With DFT (LDA), we obtain for InCl$_{3}$ [R-3] (at 3 GPa) a calculated band-gap energy of 3.32 eV.

With MACE-MPA-0 (machine-learned potential), we obtain for AlNO$_{4}$ [I-4] an incompressibility of 66 GPa.